First-principles data

TiSHI (R3m, No. 160)
functional: r2SCAN+D3(BJ)
min. optical phonon freq. at Γ (imag. as negative): 132.1 cm⁻¹

TaB (Cmcm), +1.5% uniaxial strain along [001]
functional: DFT-r2SCAN
min. optical phonon freq. at Γ (imag. as negative): 168.4 cm⁻¹

rock salt calcium oxide, -1.6% (111) biaxial strain
functional: r2SCAN+D3(BJ)-ATM
min. optical phonon freq. at Γ (imag. as negative): 305.2 cm⁻¹
average high-frequency dielectric constant: 3.541
directionally averaged long-wavelength refractive index: 1.882
Δn (ne − no): 0.012
experiment: unstrained CaO (Fm-3m): electronic permittivity 3.28 (square of refractive index); unstrained CaO (lime, Fm-3m): refractive index 1.838 (at 589 nm)

Na2PdS2 (Immm)
functional: DFT-PBEsol
min. optical phonon freq. at Γ (imag. as negative): 99.21 cm⁻¹

W8Hg (I4/mmm, No. 139), +3.6% [001] uniaxial strain
functional: CHGNet 0.3.0 (machine-learned potential)
min. optical phonon freq. at Γ (imag. as negative): 57.16 cm⁻¹

2H-tantalum disulfide (P6_3/mmc, No. 194)
functional: HSE06+D3(BJ)
min. optical phonon freq. at Γ (imag. as negative): 35.21 cm⁻¹

YZnGa (P6_3mc, No. 186), at 8 GPa
functional: DFT-HSE06
min. optical phonon freq. at Γ (imag. as negative): 130.4 cm⁻¹

MgHg2ZnS4 (P3m1)
functional: PET-OMAD-S (machine-learned potential)
min. optical phonon freq. at Γ (imag. as negative): 20.43 cm⁻¹
Tr(κL)/3 at 300 K: 1.567 W/mK
lattice thermal conductivity κ⊥ (normal to c) at 300 K: 1.987 W/mK
κL along the c axis at 300 K: 0.726 W/mK
direction-averaged lattice contribution to the thermal conductivity at 300 K with every element isotopically pure: 1.596 W/mK

AgAlSe2 (silver aluminum selenide) (P3m1, No. 156), lattice parameters set to AgAlS2 values
functional: MACE-MPA-0+D3(BJ) (machine-learned potential)
min. optical phonon freq. at Γ (imag. as negative): 63.44 cm⁻¹

GeSi8C (R3m, No. 160)
functional: DFT-PBEsol
min. optical phonon freq. at Γ (imag. as negative): 67.57 cm⁻¹

Nb2CuCS2 (P3m1, No. 156), at 10 GPa
functional: DFT-HSE06
min. optical phonon freq. at Γ (imag. as negative): 97.76 cm⁻¹

BaAl2Te4 (Cccm, No. 66)
functional: DFT-PBEsol
min. optical phonon freq. at Γ (imag. as negative): 26.56 cm⁻¹
average high-frequency dielectric constant: 7.330
Tr(κL)/3 at 300 K: 1.506 W/mK
direction-averaged lattice contribution to the thermal conductivity at 300 K with every element isotopically pure: 1.520 W/mK
directionally averaged long-wavelength refractive index: 2.707

Cs2RbRhF6 (R-3, No. 148)
functional: DFT-r2SCAN
remark: doubtful
min. optical phonon freq. at Γ (imag. as negative): 32.21 cm⁻¹
average high-frequency dielectric constant: 2.410
directionally averaged long-wavelength refractive index: 1.552
Δn (ne − no): 0.000

RbNaCdSnS4 (I-4)
functional: revPBE0+SOC
min. optical phonon freq. at Γ (imag. as negative): 56.27 cm⁻¹

MoZnAl2 (I4/mmm, No. 139)
functional: SevenNet-l3i5 (machine-learned potential)
min. optical phonon freq. at Γ (imag. as negative): 140.5 cm⁻¹

CdHgZn2S4 (P-42m, No. 111)
functional: SOGGA
min. optical phonon freq. at Γ (imag. as negative): 40.07 cm⁻¹